First-principles data

| compound | theory | remark | n-type barrier height [eV] | p-type barrier height [eV] |
|---|---|---|---|---|
| TiN(100)/InGaO3(11-20) Schottky contact | r2SCAN+rVV10 with HSE06 band edges | this method failed a lab check: a barrier's change between two metals on one substrate | -0.0672 | 3.36 |
| ScGe2(010)/Sr3Ti2O7(001) Schottky contact | r2SCAN+rVV10 with HSE06 band edges | this method failed a lab check: a barrier's change between two metals on one substrate | 0.0585 | 3.39 |
| 1L SnS supported on 1T-TaS2 | r2SCAN+rVV10 with HSE06 band edges | this method failed a lab check: a barrier's change between two contacts, against spectra | 1.80 | 0.337 |
| Nb(100)/BaTe2(112) Schottky contact | r2SCAN+rVV10 with HSE06 band edges | this method failed a lab check: a barrier's change between two metals on one substrate | 1.03 | 0.0510 |
| Ho on an AlSb(110) substrate | r2SCAN with HSE06 band edges | this method failed a lab check: a barrier's change between two contacts on one III–V crystal; this method failed a lab check: a barrier's change between two nitrides or other such compounds on Si or Ge; 4f levels left out | 0.704 | 0.867 |
| Pt2Ge(10-10)/ScVO4(101) Schottky contact | r2SCAN+rVV10 with HSE06 band edges | this method failed a lab check: a barrier's change between two metals on one substrate | 0.960 | 3.18 |
| LuRh2(110)/LaSb5O12(10-14) Schottky contact | r2SCAN+rVV10 with HSE06 band edges | this method failed a lab check: a barrier's change between two metals on one substrate | 0.966 | 3.74 |
| monolayer ZrS2 on Rh(111) | r2SCAN+rVV10 with HSE06 band edges | the sheet didn't stay whole; this method failed a lab check: a barrier's change between two contacts, against spectra | 0.864 | 1.12 |
| monolayer TiS3 on Rh(100) | r2SCAN+rVV10 with HSE06 band edges | the sheet didn't stay whole; this method failed a lab check: a barrier's change between two contacts, against spectra | 0.223 | 0.893 |
| Pnma IrGe(001) on P-3m1 La2O3(01-11) | r2SCAN+rVV10 with HSE06 band edges | this method failed a lab check: a barrier's change between two metals on one substrate | 2.15 | 3.13 |
| Zr2InN(0001)/c-BN(110) Schottky contact | r2SCAN+rVV10 with HSE06 band edges | this method failed a lab check: a barrier's change between two metals on one substrate | 2.98 | 2.81 |
| I4/mmm TiAl3(112) on Pnma YAlO3(100), fit 2 | r2SCAN+rVV10 with HSE06 band edges | this method failed a lab check: a barrier's change between two metals on one substrate | 2.82 | 4.53 |